Calculated properties

| Compound | Case | Theory | Remark | Distance from the attacked Si to the molecule's Br [Å] |
|---|---|---|---|---|
| organosilica glass (SiCOH) with Si:CH3 = 3:2 (model composition Si27C18O45H54) | reaction Si-CH3 + HBr → Si-Br + CH4 of one molecule with one Si-CH3 bond, at one 1.85 Å bond picked for a low product, with the attacked Si bonded to 3 O and 1 C, and the leaving C to 3 H and 1 Si at angles of 111°, 111° and 111° to the bond, in the product | r2SCAN+rVV10 | the glass is a bond-switching model | 2.22 |